Formula & System & Theory & Remark & Initial-state Ga 1s binding-energy shift (relative to its element's mean in the defect-free film) [eV] & Initial-state Ga 1s binding-energy shift (relative to the same atom without the defect) [eV] \\
\hline
InGaZnO4 in the amorphous phase & Ga atom (bonded to 5 O; to 6 O without the defect; 3.97 Å from the defect) at an O vacancy (charge +2; the missing O was bonded to 1 In, 1 Ga and 1 Zn; nearest metals In at 2.1 Å, Zn at 2.2 Å, Ga at 2.4 Å, Zn at 2.9 Å and Zn at 3.0 Å) & r2SCAN & not checked against measurements; a learned potential made the glass; without the cell's charged background, about 0.2 eV higher per unit of positive charge; with the core hole its sign may differ & 0.13 & 0.21 \\